DFT results

- SiH₃SiH₂ on the Si-terminated IrSi(011) surface (axes b < a < c) with a precoverage of 8.9 Cl per nm², 1.57 nm² cell: rev-vdW-DF2 shortest bond from adsorbate Si to surface Ir 2.39 Å, shortest bond from adsorbate H to surface Ir 1.67 Å, longest Si-H bond length within the adsorbate 1.88 Å, Si-Si bond length within the adsorbate 2.39 Å